First-principles data

At the the study of a defect (r²SCAN+rVV10, against HSE06's band edges) level, the In_Sn defect in SnTlI3 (Pnma, #62) shows a defect's formation energy in mid-gap, under the growth that favours it of 0.22 eV, a peak energy of the emission of 0.75 eV and a defect's classical barrier to capture of 0.24 eV.